HfAl₂O₅ with an amorphous structure, one triplet O2 molecule, at one cell's bottleneck, in a ring of 6 Al, 1 Hf and 7 O atoms, centred 1.85 Å from the nearest atom of the undisturbed glass, closest contact O to O 2.13 Å by r²SCAN on r²SCAN+rVV10 geometries (remark: not checked against measurements; a learned potential made the glass; bonds of the glass change; the search can miss sites where the gas takes an electron or reacts; for the intact gas, which may also react with the glass; the gas is partly an ion, which semilocal DFT favours; some of the gas's spin passes to the glass; one of the path's saddles is unconfirmed, so the barrier may be too low; a lower path may be missing) -> energy barrier for permeation from the gas phase to the highest saddle point on the most favourable path through the glass 5.00 eV, diffusion barrier (highest point on the lowest-barrier path through the glass, relative to the lowest-energy site) 3.12 eV
Al₂SiO₅ with an amorphous structure, one Kr atom, at one cell's bottleneck, in a ring of 3 Al, 3 Si and 6 O atoms, centred 2.19 Å from the nearest atom of the undisturbed glass, closest contact Kr to O 2.56 Å by PBE0-D3(BJ) on r²SCAN+rVV10 geometries (remark: not checked against measurements; a learned potential made the glass; bonds of the glass change) -> energy barrier for permeation from the gas phase to the highest saddle point on the most favourable path through the glass 3.43 eV
amorphous ZrO2, one triplet O2 molecule by rev-vdW-DF2 on r²SCAN+rVV10 geometries (remark: not checked against measurements; a learned potential made the glass; the search can miss sites where the gas takes an electron or reacts; for the intact gas, which may also react with the glass; in some cells the gas reacts beyond the saddle, or a lower path may be missing, or the gas is partly an ion, which semilocal DFT favours, or some of the gas's spin passes to the glass, or a structure isn't fully relaxed, or the top is approximate, as no saddle converged, or one of the path's saddles is unconfirmed, so the barrier may be too low) -> median permeation activation energy EP (5 cells, maximum along the most favorable pathway through the glass, measured from the free gas) 3.84 eV, median percolation barrier for diffusion through 5 glass cells, each measured from its deepest site 2.96 eV
GeS₂ with an amorphous structure, one CH4 molecule by r²SCAN+rVV10 (remark: not checked against measurements; a learned potential made the glass; in some cells the top is approximate, as no saddle converged, or what the saddle joins is unconfirmed, or the barrier is only a lower bound for its path, or one of the path's saddles is unconfirmed, so the barrier may be too low) -> median permeation activation energy EP (5 cells, maximum along the most favorable pathway through the glass, measured from the free gas) 0.60 eV, gas permeation activation barrier with zero-point vibrational energy (free gas to the highest point on the easiest path through the amorphous matrix, median for 5 cells) 0.65 eV, median percolation barrier for diffusion through 5 glass cells, each measured from its deepest site 0.83 eV, diffusion activation barrier ED with zero-point vibrational energy (deepest well to the highest point on the easiest path through the amorphous matrix, median for 5 cells) 0.88 eV